[DFT (PBEsol)] calcium lead sulfide (CaPbS2) in No. 12: ε(0) = 28
[r2SCAN meta-GGA] CaSiTeO6 in No. 188, uniaxially strained by +4.5% along [0001], zero transverse strain: ε(0) = 10
[DFT (PBEsol)] Sr3SiO5 in I4/mcm: ε(0) = 23
[r2SCAN+D4] cesium strontium cadmium chloride (Cs2SrCdCl6) in No. 225, (110) biaxial strain, ε = +0.8%: ε(0) = 11
[DFT (PBEsol)] Au2SbAsS4 in No. 1, ε_biax = -3% in the (010) plane, all other strains zero (remark: doubtful): ε(0) = 23
[r2SCAN+D3(BJ)] K2HfTeO6 in No. 225, uniaxially strained by +2.4% along [001], zero transverse strain: ε(0) = 18
[DFT (PBEsol)] niobium nitride (NbN) in No. 109, ε_biax = +2.4% in the (001) plane, all other strains zero (remark: doubtful): ε(0) = 31
[DFT (PBEsol)] yttrium scandium aluminum oxide (Y2ScAlO6) in No. 148: ε(0) = 26